an adlayer of NH on Ru/Si-terminated CsCl-type RuSi(110), 0.97 nm² cell
functional: rev-vdW-DF2
remark: not checked against measurements; lies above a mixture of thinner and denser layers in rev-vdW-DF2
mean reaction energy per adsorbate for forming the adlayer from NH3(g) and H2(g), at 6.2 nm⁻²: -0.03 eV
mean reaction energy per adsorbate for forming the adlayer from NH3(g) and H2(g), at 8.2 nm⁻²: 0.00 eV

gas-phase reaction B(NEtMe)3 + H2S → B(NEtMe)2(SH) + HNEtMe
functional: transition-state theory on ωB97M-V//PBE0-D3(BJ)
remark: not checked against measurements; the barrier from the reactants' complex may be much higher
log10 of the pseudo-first-order rate constant in s⁻¹ at 100 Pa of co-reactant and 200 °C: -6.2
log10 of the pseudo-first-order rate constant in s⁻¹ at 100 Pa of co-reactant and 300 °C: -4.7
log10 of the pseudo-first-order rate constant in s⁻¹ at 100 Pa of co-reactant and 400 °C: -3.7

amorphous SiO2 with 4.1 OH per nm², reaction O-H* + Hf(NO3)4 → O-Hf(NO3)3* + HNO3 at a full inhibitor layer of acetic acid (bound by AcOH + OH* → C2H3O2* + H2O; 3.4 per nm²), 1.45 nm² cell, gas at 10 Pa
functional: transition-state theory on HSE06-D3(BJ)//r2SCAN+rVV10
remark: not checked against measurements; one patch of a glass that a learned potential made; the slab has a lower form; with estimated vibrations
log10 of the net turnover frequency in s⁻¹ at 150 °C, neglecting competing reactions: -9.4
log10 of the net turnover frequency in s⁻¹ at 250 °C, neglecting competing reactions: -8.3
log10 of the net turnover frequency in s⁻¹ at 350 °C, neglecting competing reactions: -7.6

W2Br8S2(s), molecular crystal, space group P21/c, 2 formula units per primitive cell
functional: rev-vdW-DF2
ρ: 5.144 g cm⁻³
lattice repeat distance along the unique axis: 5.960 angstrom

Al2Lu [Fd-3m], Cl substituting for Al in an off-center position
functional: r2SCAN
remark: not checked against measurements
formation energy above that of the most favorable Cl site, at the Al-rich extreme where the formation energy of a native defect falls to zero: 1.80 eV
formation energy above that of the most favorable Cl site, at the Lu-rich extreme where the formation energy of a native defect falls to zero: 0.00 eV
relative formation energy of Cl (most stable site = 0) at chemical potentials midway between the two limits: 0.06 eV

intermediate of the gas-phase ligand exchange RhCl(CO)2 + Al(N(CH3)2)3 → Rh(N(CH3)2)(CO)2 + Al(N(CH3)2)2Cl, singlet, with both the old and the new bonds
functional: r2SCAN-D4//ωB97X-D3(BJ)
remark: not checked against measurements
enthalpy change from the free reactants at 298 K: -236.8 kJ mol⁻¹

C [Fd-3m], interstitial N, charge +1, no free-carrier scattering
functional: r2SCAN + T-matrix and Boltzmann transport
remark: this method missed its lab check on dopants that give free carriers
κ_lat(300 K) at a defect concentration of 1×10¹⁷ cm⁻³: 2310 W/m·K
κ_lat(300 K) at a defect concentration of 1×10¹⁸ cm⁻³: 2110 W/m·K
κ_lat(300 K) at a defect concentration of 1×10¹⁹ cm⁻³: 1360 W/m·K
lattice thermal conductivity (LTC) with 1 × 10^20 defects/cm^3 at T = 300 K: 473 W/m·K

wurtzite ZnO [P63mc], Nb on Zn's site, charge +3, no free-carrier scattering, 1e20 defects/cm³
functional: HSE06 (partly with r2SCAN force constants) + T-matrix and Boltzmann transport
remark: the same calculation in r2SCAN missed its lab check on dopants that give free carriers; the defect's scattering is probably a little low; the change in the bonds probably reaches beyond the atoms calculated
lattice thermal conductivity perpendicular to the c axis at 300 K: 28.4 W/m·K
lattice contribution to the thermal conductivity in the c direction at 300 K: 26.3 W/m·K

pristine tungsten (110) substrate, F atom (in F4Mo; bonded to Mo) of reacted MoF6 (split into F4Mo (on W) and 2 × F (on W)), coverage 0.88 per nm²
functional: r2SCAN ΔSCF on r2SCAN+rVV10 geometries
remark: its lab check passed, but had no case like this; other products may be lower
F 1s BE (vs. EF, one-point calibration to experiment): 683.50 eV

amorphous In-Ga-Zn oxide (In:Ga:Zn = 1:3:6), O atom (bonded to 1 Ga and 3 Zn; 3.34 Å from the defect) at interstitial H (charge -1; as a hydroxyl; nearest metals Zn at 2.4 Å, Zn at 2.4 Å, Zn at 2.6 Å, Zn at 2.7 Å and In at 2.7 Å)
functional: r2SCAN
remark: not checked against measurements; a learned potential made the glass; it may ionize in a larger cell; metals trap two of the electrons, and in HSE06 such forms are almost never as stable as charge +1; without the cell's charged background, about 0.2 eV higher per unit of positive charge; with the core hole its sign may differ
initial-state chemical shift of the O 1s binding energy from its mean in the defect-free film: -0.05 eV
initial-state O 1s core-level binding energy shift relative to the same atom in the defect-free structure: 0.03 eV

dissociative ionization of gas-phase SiCl2Br2 by electron impact to give SiCl2Br⁺ + Br + 2e⁻
functional: B2GP-PLYP-D3(BJ)//ωB97X-D3(BJ)
remark: not checked against measurements
thermodynamic threshold (T = 0 K): 11.55 eV

process TiHF(g) + e⁻ → TiF(g) + H⁺(g) + 2e⁻
functional: CCSD(T)//ωB97X-D3(BJ)
remark: not checked against measurements
thermodynamic threshold (T = 0 K): 16.49 eV

process RhCl2(g) + e⁻ → RhCl(g) + Cl⁺(g) + 2e⁻
functional: PBE0-D3(BJ)//ωB97X-D3(BJ)
remark: not checked against measurements
thermodynamic threshold (T = 0 K): 16.20 eV

8-formula-unit SrTiO3 perovskite supercell with 7 Ba substituted for Sr, one quasi-random cell, stress-free, space group R3m, pseudocubic axes a ≤ b ≤ c
functional: r2SCAN+rVV10
remark: not checked against measurements
unit cell parameter a: 3.992 angstrom
b: 3.992 angstrom
c-axis length: 3.992 angstrom
V per formula unit: 63.60 Å³
average M–X–M angle between connected octahedra: 172.6 °
largest absolute difference between a cell angle and 90°: 0.1 °

short-circuited IrO2(100)/Hf0.5Zr0.5O2(001)/IrO2(100) capacitor with a polar Pca2_1 film and O-terminated electrodes, 8 cation planes thick, ordered alloy, rutile IrO2 strained to fit the film, abrupt single-domain model, polarization counted from cubic fluorite, polarized from bottom to top, with one O moved from the film's outermost layer into the electrode at the bottom interface, one per 79 Å², neutral cell, planes counted from the interface that the polarization points away from
functional: r2SCAN+rVV10
remark: not checked against measurements; the defect is spread over several sites; the film became distorted at an interface
shift of the local bands in cation layer 7 caused by the defect, measured from the Fermi energy: -0.12 eV
shift of the local bands in cation layer 8 caused by the defect, measured from the Fermi energy: -0.07 eV

O2Zr [P4_2/nmc], F_O defect
functional: r2SCAN
nearest-neighbour distance dNN of F (neighbour: Zr), charge -1: 2.13 angstrom
F displacement from the ideal lattice site, charge state -1: 0.46 angstrom